Calculated properties

Co$_{4}$Cu$_{3}$Al (space group Cm) by MACE-MPA-0 (machine-learned potential) -> bulk modulus 151 GPa
RuNiAl$_{2}$ (space group P4/mmm) by optB86b-vdW -> energy of formation -0.7 eV per atom
CoPtIr$_{2}$Ge$_{2}$Si$_{6}$ (space group Pm) by MACE-MPA-0 (machine-learned potential) -> volume 16 Å³ per atom
V$_{2}$CrMo$_{3}$Mn$_{6}$ (space group I4mm) by r²SCAN -> volume 12 Å³ per atom
ScInSi2O7 (space group Imma), -3% biaxial strain in the (001) plane by HSE12s -> calculated smallest direct gap 5.701 eV
LiCd$_{3}$Ta$_{2}$Pd$_{18}$ (space group I4mm) by r²SCAN -> volume 15 Å³ per atom
Cr$_{11}$Si$_{5}$ (space group Pm$\bar{3}$m) by MACE-MPA-0 (machine-learned potential) -> lowest optical phonon at the zone centre (negative if imaginary) 91.18 cm⁻¹
Ru$_{2}$CoNiSi$_{4}$ (space group Cmmm), +1% biaxial strain in the (010) plane by PBEsol (remark: doubtful: the average over energy may be far from the value at the Fermi level itself, and can even change the other way) -> density of states within about 0.2 eV of the Fermi level 0.658 states/eV per atom
Fe2PdPtTe8 (space group C2/m), +2% biaxial strain in the (001) plane by v2-sregTM -> density of states within about 0.4 eV of the Fermi level 0.523 states/eV per atom, spin polarisation near the Fermi level -27.31 %, largest spin moment on one atom 1.177 μB
Zr$_{3}$Pd$_{4}$Sb$_{4}$ (space group I$\bar{4}$2m) by r²SCAN -> mean electron mass 0.56 electron masses
MoMn$_{2}$Al$_{5}$ (space group I4/mmm), -1.5% uniaxial strain along [100] by HSEsol (remark: doubtful) -> volume 14 Å³ per atom
Al$_{3}$B$_{3}$P$_{4}$As$_{2}$ (space group P3m1) by PBEsol -> energy of formation -0.1 eV per atom